Calculated properties

[LAK on r²SCAN geometries] reduced-density amorphous InGaZnO4 (ρ = 5.24 g cm⁻³), Ga atom (bonded to 4 O at 1.80 to 1.94 Å), sample 1, generated by quenching, no defect introduced (remark: such values missed their lab check; a learned potential made the glass): C_Q (e²qQ/h) of ⁷¹Ga = 18.8 MHz
[HSE06 on r²SCAN geometries] amorphous In-Ga-Zn-O (In:Ga:Zn = 10:1:1), Ga atom (bonded to 5 O; 3.44 Å from the defect) at an O vacancy (charge +2; the missing O was bonded to 3 In and 1 Zn; nearest metals Zn at 2.1 Å, In at 2.2 Å, In at 2.3 Å, In at 2.3 Å and Ga at 3.4 Å) (remark: such values missed their lab check; a learned potential made the glass): C_Q (e²qQ/h) of ⁷¹Ga = -6.1 MHz
[DFT (r2SCAN)] amorphous In-Ga-Zn-O (In:Ga:Zn = 2:2:1), Ga atom (bonded to 4 O at 1.84 to 1.88 Å), sample 6, generated by quenching, no defect introduced (remark: such values missed their lab check; a learned potential made the glass): C_Q (e²qQ/h) of ⁷¹Ga = 15.6 MHz, asymmetry parameter η of the electric field gradient tensor = 0.73
[HSE06 on r²SCAN geometries] amorphous In-Ga-Zn-O (In:Ga:Zn = 1:3:6), Ga atom (bonded to 4 O; 3.58 Å from the defect) at interstitial H (charge -1; as a hydroxyl; nearest metals Zn at 2.5 Å, Ga at 2.5 Å, In at 2.6 Å, Zn at 2.6 Å and Zn at 2.9 Å) (remark: such values missed their lab check; a learned potential made the glass; metals trap two of the electrons, and in HSE06 such forms are almost never as stable as charge +1; includes a lasting rearrangement of the glass): C_Q (e²qQ/h) of ⁷¹Ga = -12.1 MHz
[LAK on r²SCAN geometries] amorphous In-Ga-Zn oxide (In:Ga:Zn = 2:1:3), Ga atom (bonded to 5 O; 2.79 Å from the defect) at an O vacancy (charge 0; the missing O was bonded to 1 In, 1 Ga and 2 Zn; nearest metals Ga at 1.7 Å, In at 1.9 Å, Zn at 2.0 Å, Zn at 2.6 Å and Ga at 2.8 Å) (remark: such values missed their lab check; a learned potential made the glass; it may ionize in a larger cell): C_Q (e²qQ/h) of ⁷¹Ga = 15.2 MHz
[LAK on r²SCAN geometries] amorphous indium gallium oxide with an atomic In:Ga ratio of 1:5, Ga atom (bonded to 5 O; to 4 O without the defect; 2.44 Å from the defect) at an O vacancy (charge +2; the missing O was bonded to 3 Ga; nearest metals Ga at 1.7 Å, Ga at 2.1 Å, Ga at 2.2 Å, Ga at 2.4 Å and Ga at 3.2 Å) (remark: such values missed their lab check; a learned potential made the glass): C_Q (e²qQ/h) of ⁷¹Ga = -9.2 MHz
[HSE06 on r²SCAN geometries] amorphous In-Ga-Zn-O (In:Ga:Zn = 2:1:1), Ga atom (bonded to 4 O; 3.22 Å from the defect) at an O vacancy holding one H (charge -1; as H on metal; the missing O was bonded to 2 In and 1 Ga; nearest metals Ga at 1.5 Å, In at 1.7 Å, In at 2.3 Å, Ga at 3.8 Å and In at 3.9 Å) (remark: such values missed their lab check; a learned potential made the glass; metals trap two of the electrons, and in HSE06 such forms are almost never as stable as charge +1): C_Q (e²qQ/h) of ⁷¹Ga = 17.6 MHz
[HSE06 on r²SCAN geometries] amorphous In-Ga oxide (In:Ga = 3:1), Ga atom (neighbours O at 1.82, 1.83 and 1.85 Å; H at 1.63 Å; nearest metal Ga at 3.23 Å; 1.63 Å from the defect) at an O vacancy holding one H (charge +1; as H on metal; the missing O was bonded to 3 In and 1 Ga; nearest metals Ga at 1.7 Å, In at 2.2 Å, In at 2.5 Å, Ga at 3.3 Å and In at 3.4 Å) (remark: such values missed their lab check; a learned potential made the glass): C_Q (e²qQ/h) of ⁷¹Ga = -8.2 MHz, asymmetry parameter η of the electric field gradient tensor = 0.48
[HSE06 on r²SCAN geometries] amorphous gallium zinc oxide with an atomic Ga:Zn ratio of 1:2, Ga atom (bonded to 4 O at 1.78 to 1.88 Å), sample 2, generated by quenching, no defect introduced (remark: such values missed their lab check; a learned potential made the glass): C_Q (e²qQ/h) of ⁷¹Ga = 27.5 MHz
[LAK on r²SCAN geometries] amorphous In-Ga-Zn-O (In:Ga:Zn = 2:1:2), Ga atom (bonded to 4 O; 3.69 Å from the defect) at an O vacancy (charge +2; the missing O was bonded to 2 In, 1 Ga and 1 Zn; nearest metals Zn at 2.0 Å, Ga at 2.4 Å, In at 2.4 Å, In at 2.4 Å and Zn at 3.2 Å) (remark: such values missed their lab check; a learned potential made the glass; includes a lasting rearrangement of the glass): C_Q (e²qQ/h) of ⁷¹Ga = 10.4 MHz
[DFT (r2SCAN)] Ga2O3 with an amorphous structure, Ga atom (neighbours O at 1.84, 1.90, 1.91 and 2.00 Å; nearest metal Ga at 2.88 Å; 2.26 Å from the defect) at an O vacancy (charge +2; the missing O was bonded to 3 Ga; nearest metals Ga at 2.3 Å, Ga at 2.4 Å, Ga at 2.7 Å, Ga at 3.0 Å and Ga at 3.3 Å) (remark: such values missed their lab check; a learned potential made the glass): C_Q (e²qQ/h) of ⁷¹Ga = 52.0 MHz, asymmetry parameter η of the electric field gradient tensor = 0.37
[HSE06 on r²SCAN geometries] amorphous In-Ga-Zn oxide (In:Ga:Zn = 4:2:3), Ga atom (bonded to 4 O at 1.84 to 1.91 Å), defect-free, quenched sample 2 (remark: such values missed their lab check; a learned potential made the glass): C_Q (e²qQ/h) of ⁷¹Ga = 18.9 MHz